First-principles data

With r2SCAN+U, we obtain for Li2MnCrO4 (C2/c) an average volume per atom of 8.9 Å³ per atom.

Calculations on Bi6MgO7(PO4)2 (C2) with r2SCAN shifted to the HSE06 gap + SOC yield a refractive index nearly perpendicular to (100) at a wavelength of 589 nm of 2.16, a refractive index nb at 589 nm of 2.21 and a principal refractive index at 589 nm (axis inclined 4° to c) of 2.22.

Calculations on LaBi3O4Cl4 (Amm2) with DFT-r2SCAN yield a mean net atomic charge of La from Bader analysis of 2.16 e, a mean net atomic charge of Bi from Bader analysis of 1.94 e, a mean net atomic charge of O from Bader analysis of -1.26 e and a mean net atomic charge of Cl from Bader analysis of -0.73 e.

Calculations on C16H15NO3S2 (P-1) with r2SCAN+rVV10 yield an average volume per atom of 10.4 Å³ per atom.

With r2SCAN+U+rVV10, we obtain for LiTl2MoCl6 (R-3m) a 6s orbital population per Tl atom (occupied states) of 2.0, a Tl 6s-band center vs. VBM (occupied states) of -3.38 eV, a 6p orbital population per Tl atom (occupied states) of 0.7, a 4d orbital population per Mo atom (occupied states) of 4.6, a Mo 4d-band center vs. VBM (occupied states) of -2.68 eV and a 3p orbital population per Cl atom (occupied states) of 5.5.

With DFT-r2SCAN, we obtain for SrNiAs (P-6m2) a spectral reflectance R(λ) at 450 nm of 24 %, a spectral reflectance R(λ) at 550 nm of 48 %, a spectral reflectance R(λ) at 633 nm of 45 % and a spectral reflectance R(λ) at 650 nm of 49 %.

With r2SCAN+rVV10, we obtain for Ba3AlP3 (Cmce) a conduction-band effective mass along c of 0.48 m₀, a me* along a of 1.1 m₀ and an electron m* (∥ b) of 1.1 m₀.

Calculations on Ba3Zn3Bi (P6_3/m) with DFT-r2SCAN yield an absorption cross section per unit volume of a small sphere in water from 400 to 700 nm of 21 μm²/μm³ and an absorption cross section per unit volume of a small sphere in water from 700 to 1350 nm of 7.6 μm²/μm³.